DFT results

We ran DFT-PBEsol on Pt5Ge [P-1, triclinic] and found that its DOS within ~0.4 eV of E_F is 0.848 states/eV per atom.